Task: estimate the r²SCAN result for UTcS3 (space group Pnma).
Answer: mean net atomic charge of U from Bader analysis 2.04 e, mean net atomic charge of Tc from Bader analysis 0.88 e and mean net atomic charge of S from Bader analysis -0.97 e

Task: estimate the r²SCAN result for Sr2CaF7 (space group C2/m).
Answer: mean net atomic charge of Sr from Bader analysis 1.73 e, mean net atomic charge of Ca from Bader analysis 1.71 e and mean net atomic charge of F from Bader analysis -0.74 e